{"formula": "YAlO3", "sg": "R-3c", "case": "+2% biaxial strain in the (0001) plane, other dimensions held", "xc": "DFT (PBE)", "mean distance to the nearest neighbour [Å]": 2.003, "shortest distance from Y to its first shell of neighbours [Å]": 2.269, "longest distance from Y to its first shell of neighbours [Å]": 2.269}
{"formula": "Co₂TiRuSi₈", "sg": "Pmm2, no. 25", "case": "in the Co₂NiRuSi₈ lattice", "xc": "DFT (PBE)", "mean distance to the nearest neighbour [Å]": 2.265, "mean distance from the Ti site to its 8 nearest neighbours [Å]": 2.507}
{"formula": "Pd₂Pt₆GeSi₇", "sg": "Pm, no. 6", "case": "in the Pd₂Ni₆GeSi₇ lattice", "xc": "DFT (PBEsol)", "mean distance to the nearest neighbour [Å]": 2.347}
{"formula": "PtPdSTe", "sg": "R3m, no. 160", "case": "in the PtNiSTe lattice", "xc": "rev-vdW-DF2", "mean distance to the nearest neighbour [Å]": 2.470, "mean distance from the Pd site to its 7 nearest neighbours [Å]": 2.662}
{"formula": "ZrSSe", "sg": "C2/m, no. 12", "case": "+1.5% strain along [010], no Poisson relaxation", "xc": "PBE+D3(BJ)", "mean distance to the nearest neighbour [Å]": 2.594, "shortest distance from Se to its first shell of neighbours [Å]": 2.676, "longest distance from Se to its first shell of neighbours [Å]": 2.708}
{"formula": "ordered Hf₀.₅Ti₀.₅O₂", "sg": "I4̄m2, no. 119", "case": "(001) plane strained biaxially by +1.5%, remaining dimensions unchanged", "xc": "DFT (PBE)", "mean distance to the nearest neighbour [Å]": 2.014, "shortest distance from O to its first shell of neighbours [Å]": 1.995, "longest distance from O to its first shell of neighbours [Å]": 2.149}
{"formula": "FeNi", "sg": "Pm3̄m, no. 221", "case": "in the FePd lattice", "xc": "DFT (PBEsol)", "mean distance to the nearest neighbour [Å]": 2.598, "mean distance from the Ni site to its 8 nearest neighbours [Å]": 2.598}
{"formula": "WNiAl₃", "sg": "I4mm, no. 107", "case": "in the WRuAl₃ lattice", "xc": "DFT (PBE)", "mean distance to the nearest neighbour [Å]": 2.610, "mean distance from the Ni site to its 14 nearest neighbours [Å]": 2.804}
{"formula": "YSc₂N₃", "sg": "P3̄m1, no. 164", "case": "+2% strain along [0001], no Poisson relaxation", "xc": "DFT (PBE)", "mean distance to the nearest neighbour [Å]": 2.327, "shortest distance from Y to its first shell of neighbours [Å]": 2.404, "longest distance from Y to its first shell of neighbours [Å]": 2.404}
{"formula": "PbSnO3", "sg": "P4mm", "case": "on the lattice of PbTiO3", "xc": "rVV10", "mean distance to the nearest neighbour [Å]": 2.107, "mean distance from the Sn site to its first shell of neighbours [Å]": 1.988}
{"formula": "Co₃Cu₄Pt", "sg": "P3m1, no. 156", "case": "(0001) plane strained biaxially by +2.4%, remaining dimensions unchanged", "xc": "DFT (PBEsol)", "mean distance to the nearest neighbour [Å]": 2.509, "shortest distance from Co to its first shell of neighbours [Å]": 2.393, "longest distance from Co to its first shell of neighbours [Å]": 2.615}
{"formula": "WReS₄", "case": "nanosheet, biaxially strained in plane by +0.5%", "xc": "DFT (PBEsol)", "mean distance to the nearest neighbour [Å]": 2.382, "height between the outermost atoms [Å]": 3.276, "shortest distance from W to its first shell of neighbours [Å]": 2.395, "longest distance from W to its first shell of neighbours [Å]": 2.442}